Calculated properties

r2SCAN meta-GGA gives Ga3Pt4NiY2 (No. 115) an abs. cross section per particle volume (small sphere in water, 400–700 nm) of 23 μm²/μm³ and an abs. cross section per particle volume (small sphere in water, 700–1350 nm) of 5.1 μm²/μm³. r2SCAN meta-GGA gives GaCuSc4O (No. 63) an abs. cross section per particle volume (small sphere in water, 400–700 nm) of 17 μm²/μm³ and an abs. cross section per particle volume (small sphere in water, 700–1350 nm) of 4.1 μm²/μm³. r2SCAN meta-GGA gives Rh4Y3Si4 (No. 71) an abs. cross section per particle volume (small sphere in water, 400–700 nm) of 22 μm²/μm³ and an abs. cross section per particle volume (small sphere in water, 700–1350 nm) of 5.2 μm²/μm³. r²SCAN+rVV10 predicts that Bi8Pd3La4 (No. 115) has an abs. cross section per particle volume (small sphere in water, 400–700 nm) of 20 μm²/μm³ and an abs. cross section per particle volume (small sphere in water, 700–1350 nm) of 6.7 μm²/μm³. r2SCAN meta-GGA gives Pd5InAs (P4/mmm) an abs. cross section per particle volume (small sphere in water, 400–700 nm) of 17 μm²/μm³ and an abs. cross section per particle volume (small sphere in water, 700–1350 nm) of 3.6 μm²/μm³. r2SCAN meta-GGA predicts that GaZn7Ba2 (No. 115) has an abs. cross section per particle volume (small sphere in water, 400–700 nm) of 20 μm²/μm³ and an abs. cross section per particle volume (small sphere in water, 700–1350 nm) of 4.7 μm²/μm³. r2SCAN meta-GGA gives CuBa2Si (No. 38) an abs. cross section per particle volume (small sphere in water, 400–700 nm) of 17 μm²/μm³ and an abs. cross section per particle volume (small sphere in water, 700–1350 nm) of 6.3 μm²/μm³. r2SCAN meta-GGA gives CaCo2Ga2B (P4/mmm) an abs. cross section per particle volume (small sphere in water, 400–700 nm) of 15 μm²/μm³ and an abs. cross section per particle volume (small sphere in water, 700–1350 nm) of 8.0 μm²/μm³. r²SCAN+rVV10 predicts that BiIn2IrLa (No. 123) has an abs. cross section per particle volume (small sphere in water, 400–700 nm) of 13 μm²/μm³ and an abs. cross section per particle volume (small sphere in water, 700–1350 nm) of 5.6 μm²/μm³. r2SCAN meta-GGA predicts that ordered YGa0.5Al0.5 (No. 225) has an abs. cross section per particle volume (small sphere in water, 400–700 nm) of 11 μm²/μm³ and an abs. cross section per particle volume (small sphere in water, 700–1350 nm) of 2.8 μm²/μm³. r2SCAN meta-GGA gives Al2IrHf6 (No. 189) an abs. cross section per particle volume (small sphere in water, 400–700 nm) of 14 μm²/μm³ and an abs. cross section per particle volume (small sphere in water, 700–1350 nm) of 5.5 μm²/μm³. r²SCAN+rVV10 gives Sn5AuTe4 (No. 139) an abs. cross section per particle volume (small sphere in water, 400–700 nm) of 11 μm²/μm³ and an abs. cross section per particle volume (small sphere in water, 700–1350 nm) of 2.5 μm²/μm³.